Formula; Symmetry; Functional; Elastic constant C13 [GPa]; Elastic constant C33 [GPa]; Elastic constant C44 [GPa]; Poisson's ratio (Hill average); Longitudinal speed of sound in a polycrystal [km/s]; Transverse speed of sound in a polycrystal [km/s]
rhombohedral Cd₂Zn₃S₃Se₂; R3m; GGA-PBEsol; 42.83; 122.3; 19.59; 0.337; 4.381; 2.173
hexagonal LiBa₂CuAs₂; P-6m2; GGA-PBEsol; 28.62; 75.77; 33.12; 0.222; 4.115; 2.461
hexagonal Al₃Y₂GaN₆; P-6m2; GGA-PBEsol; 106.5; 293.8; 129.1; 0.323; 7.393; 3.779
rhombohedral GaAlS₃; R3c; GGA-PBEsol; 56.44; 171.0; 36.50; 0.304; 6.581; 3.491